{"formula": "Sn₄CuIr₃Sr₂", "sg": "P-4m2", "xc": "DFT (r2SCAN)", "volume-normalised absorption cross-section of a small spherical particle in water over 400–700 nm [μm²/μm³]": 27, "volume-normalised absorption cross-section of a small spherical particle in water over 700–1350 nm [μm²/μm³]": 5.6}
{"formula": "Ti2NbMo", "sg": "F-43m", "xc": "DFT (r2SCAN)", "volume-normalised absorption cross-section of a small spherical particle in water over 400–700 nm [μm²/μm³]": 13, "volume-normalised absorption cross-section of a small spherical particle in water over 700–1350 nm [μm²/μm³]": 5.0}
{"formula": "Sn₂GaInSr₃", "sg": "Imm2", "xc": "DFT (r2SCAN)", "volume-normalised absorption cross-section of a small spherical particle in water over 400–700 nm [μm²/μm³]": 12, "volume-normalised absorption cross-section of a small spherical particle in water over 700–1350 nm [μm²/μm³]": 4.4}
{"formula": "Rh₅NbMg₂B₂", "sg": "P4/mbm", "xc": "DFT (r2SCAN)", "volume-normalised absorption cross-section of a small spherical particle in water over 400–700 nm [μm²/μm³]": 11, "volume-normalised absorption cross-section of a small spherical particle in water over 700–1350 nm [μm²/μm³]": 5.7}
{"formula": "CuPt₃Sc₄", "sg": "Pm", "xc": "DFT (r2SCAN)", "volume-normalised absorption cross-section of a small spherical particle in water over 400–700 nm [μm²/μm³]": 17, "volume-normalised absorption cross-section of a small spherical particle in water over 700–1350 nm [μm²/μm³]": 7.3}
{"formula": "Zn₄CaSr₃", "sg": "P4/mmm", "xc": "DFT (r2SCAN)", "volume-normalised absorption cross-section of a small spherical particle in water over 400–700 nm [μm²/μm³]": 37, "volume-normalised absorption cross-section of a small spherical particle in water over 700–1350 nm [μm²/μm³]": 7.4}
{"formula": "ZrNbIn2", "sg": "P4/mmm", "xc": "DFT (r2SCAN)", "volume-normalised absorption cross-section of a small spherical particle in water over 400–700 nm [μm²/μm³]": 14, "volume-normalised absorption cross-section of a small spherical particle in water over 700–1350 nm [μm²/μm³]": 6.9}
{"formula": "Sc4AgAu2Zn", "sg": "R-3m", "xc": "DFT (r2SCAN)", "volume-normalised absorption cross-section of a small spherical particle in water over 400–700 nm [μm²/μm³]": 23, "volume-normalised absorption cross-section of a small spherical particle in water over 700–1350 nm [μm²/μm³]": 11}
{"formula": "Y2MgCu2", "sg": "Cmmm", "xc": "DFT (r2SCAN)", "volume-normalised absorption cross-section of a small spherical particle in water over 400–700 nm [μm²/μm³]": 26, "volume-normalised absorption cross-section of a small spherical particle in water over 700–1350 nm [μm²/μm³]": 5.9}
{"formula": "Ni₂Ti₄As₃", "sg": "Amm2", "xc": "DFT (r2SCAN)", "volume-normalised absorption cross-section of a small spherical particle in water over 400–700 nm [μm²/μm³]": 15, "volume-normalised absorption cross-section of a small spherical particle in water over 700–1350 nm [μm²/μm³]": 4.8}
{"formula": "Sn₂Ni₂ScLa", "sg": "P-3m1", "xc": "DFT (r2SCAN)", "volume-normalised absorption cross-section of a small spherical particle in water over 400–700 nm [μm²/μm³]": 16, "volume-normalised absorption cross-section of a small spherical particle in water over 700–1350 nm [μm²/μm³]": 7.4}
{"formula": "Hf₂CP", "sg": "R-3m", "xc": "DFT (r2SCAN)", "volume-normalised absorption cross-section of a small spherical particle in water over 400–700 nm [μm²/μm³]": 13, "volume-normalised absorption cross-section of a small spherical particle in water over 700–1350 nm [μm²/μm³]": 9.5}